{"compound": "bare WC(0001), ending in W", "system": "ordered monolayer of the phosphonic acid C10H6F17O3P (R-PO(OH)2 → RPO3H* + ½ H2, R = 1H,1H,2H,2H-perfluorodecyl), 2.28 × 10¹⁴ molecules/cm², 1 per cell", "method": "rev-vdW-DF2", "remark": "this kind of calculation missed its lab check", "coating thickness t (highest atom of the surface before coating to highest atom of the monolayer, H ignored) [Å]": 11.2}
{"compound": "β-Si3N4 (0001) surface with NH2 and NH densities of 6.0 and 6.0 nm⁻², respectively", "system": "reaction N-SiH2Cl* + H → N-SiH2* + HCl (ligand's removal by a hydrogen atom; following N-H* + SiH2Cl2 → N-SiH2Cl* + HCl; the grafted Si is bonded to one NH of the surface), slab model with a 1.50 nm² lateral cell", "method": "r2SCAN+rVV10", "zero-point vibrational energy (ZPVE) correction to the barrier height, measured from the adsorbed state [eV]": 0.00, "ZPE correction to the transition state energy, referenced to the separated reactants [eV]": 0.05, "ΔE_ZPE of adsorption, prior to reaction [eV]": 0.05, "ΔZPE of reaction (separated reactants → separated products) [eV]": 0.08}
{"compound": "m-ZrO2 (111) slab in vacuum (P21/c, 6 cation layers)", "system": "bare, Ge_Zr doping, 1 per 49 Å² cell, dopants in the topmost cation layer", "method": "r2SCAN+rVV10", "remark": "not checked against measurements; includes a lasting rearrangement of the host", "mean change on doping in the bond vectors of cation layer 1, counted from the face near the dopants [Å]": 0.56, "mean change on doping in the bond vectors of cation layer 2, counted from the face near the dopants [Å]": 0.13, "mean change on doping in the bond vectors of cation layer 3, counted from the face near the dopants [Å]": 0.05, "mean change on doping in the bond vectors of cation layer 4, counted from the face near the dopants [Å]": 0.03, "mean change on doping in the bond vectors of cation layer 5, counted from the face near the dopants [Å]": 0.01, "mean change on doping in the bond vectors of cation layer 6, counted from the face near the dopants [Å]": 0.01}
{"compound": "pristine InP(110)", "system": "O atom (in O3Ru; bonded to Ru, and to In of the surface) of reacted RuO4 (split into O3Ru (on In and P) and O (on In and P)), adsorbed at a surface density of 0.68 × 10¹⁴ per cm²", "method": "PBEsol ΔSCF on r2SCAN+rVV10 geometries", "remark": "its lab check passed, but had no case like this; other products may be lower; less sure, as electrons probably drifted into a level that the hole pulls down", "O 1s BE (vs. E_vac of the adsorbate-free surface, one-point calibration to experiment) [eV]": 535.29}
{"compound": "gas-phase ligand exchange NbH3Cp2 + AlCl3 → NbH3CpCl + AlCpCl2", "method": "ωB97X-D3(BJ)", "new Nb–Cl bond length in the first product [Å]": 2.30, "MBO(Nb–Cl) for the new bond in the first product": 1.00, "partial atomic charge (Hirshfeld) on Nb in product 1 [e]": 0.51, "Al–C internuclear separation for the new bond in the second-listed product [Å]": 2.19, "MBO of the newly formed Al–C bond in product 2": 2.18, "partial atomic charge of aluminum in the second product (Hirshfeld method) [e]": 0.46}
{"compound": "a-InGaZnO (In:Ga:Zn = 2:1:1)", "system": "Ga atom (bonded to 5 O; 3.37 Å from the defect) at an O vacancy with one H 3.1 Å away (charge -1; as H on metal; the missing O was bonded to 1 Ga and 2 Zn; the metals nearest to the vacant site are Zn at 1.6 Å, Ga at 1.6 Å, Zn at 2.2 Å, Zn at 2.6 Å and In at 3.3 Å)", "method": "LAK on r2SCAN geometries", "remark": "such values missed their lab check; a learned potential made the glass; the structure isn't a minimum in HSE06; it may ionize in a larger cell; metals trap two of the electrons, and in HSE06 such forms are almost never as stable as charge +1", "⁷¹Ga quadrupolar coupling constant C_Q [MHz]": 14.2}
{"compound": "clean AlN(10-10)", "system": "ordered monolayer of the phosphonic acid C6H7O3P (R-PO(OH)2 → RPO3H* + H*, R = phenyl, H* on a surface anion), 3.24 × 10¹⁴ molecules/cm², 1 per cell", "method": "r2SCAN+rVV10 on rev-vdW-DF2 geometries", "remark": "not checked against measurements; protons moved, so the layer isn't quite the equation's product", "reaction energy per molecule relative to the uncoated surface and gas-phase molecules (negative = favorable) [eV]": -7.22}
{"compound": "amorphous indium zinc oxide with an atomic In:Zn ratio of 1:2", "system": "O atom (bonded to 2 In and 2 Zn; 2.49 Å from the defect) at an O vacancy with two H 4.1 and 4.2 Å away (charge 0; as two H on metals; the missing O was bonded to 4 In; the metals nearest to the vacant site are In at 2.3 Å, In at 2.6 Å, In at 2.6 Å, In at 2.8 Å and Zn at 3.0 Å)", "method": "r2SCAN", "remark": "not checked against measurements; a learned potential made the glass; with the core hole its sign may differ", "initial-state O 1s core-level binding energy shift relative to the O average in the defect-free film [eV]": -0.38, "O 1s binding energy shift in the initial-state approximation, relative to the same atom without the defect [eV]": -0.48}
{"compound": "InGaZnO4 (amorphous, low density, 5.24 g/cm³)", "system": "In atom (neighbours O at 2.12, 2.12, 2.15, 2.16 and 2.23 Å; nearest metal Zn at 3.19 Å; 3.91 Å from the defect) at an O vacancy with one H 3.8 Å away (charge 0; as H on metal; the missing O was bonded to 1 In and 2 Zn; the metals nearest to the vacant site are Zn at 1.8 Å, In at 1.9 Å, Zn at 2.1 Å, Zn at 2.5 Å and Zn at 3.2 Å)", "method": "HSE06 on r2SCAN geometries", "remark": "a learned potential made the glass; this form is never the stable one in HSE06", "s contribution to the local spin moment in the PAW sphere [electrons]": 0.002, "α minus β p-electron population in the atom's PAW sphere [electrons]": 0.001, "d-orbital spin population in the atom's PAW sphere [electrons]": 0.000}
{"compound": "tetragonal copper dialuminide", "space_group": "I4/mcm, No. 140", "system": "brittle cleavage parallel to the (100) crystallographic plane, C16-type structure, one atomic plane shared out between the two cleavage faces, with Al outermost on both", "method": "r2SCAN", "remark": "this cut was chosen for its relaxed work, and a flat one may break fewer bonds", "energy per unit area to pull the two half-crystals rigidly apart by 0.15 Å [J/m²]": 0.066, "energy per unit area to pull the two half-crystals rigidly apart by 0.3 Å [J/m²]": 0.250, "energy per unit area to pull the two half-crystals rigidly apart by 0.45 Å [J/m²]": 0.501, "energy per unit area to pull the two half-crystals rigidly apart by 0.6 Å [J/m²]": 0.784, "energy per unit area to pull the two half-crystals rigidly apart by 0.65 Å [J/m²]": 0.880, "energy per unit area to pull the two half-crystals rigidly apart by 0.8 Å [J/m²]": 1.169}
{"compound": "amorphous gallium zinc oxide with an atomic Ga:Zn ratio of 5:1", "system": "O atom (bonded to 3 Ga; 3.17 Å from the defect) at interstitial H (charge -1; as H on metal; nearest metals Ga at 1.5 Å, Zn at 2.2 Å, Ga at 2.7 Å, Ga at 3.0 Å and Ga at 3.3 Å)", "method": "r2SCAN", "remark": "such values missed their lab check; a learned potential made the glass; usually not the lowest form at this charge; includes a lasting rearrangement of the glass", "¹⁷O quadrupolar coupling constant C_Q [MHz]": 4.20, "η (EFG)": 0.74}
{"compound": "Ir single adatom on one-layer WSe2, 3% biaxial stretch", "method": "PBEsol", "remark": "the same calculation in r2SCAN+rVV10 missed its lab check on metal adatoms", "adsorption energy relative to the free atom (negative = bound) [eV]": -3.649}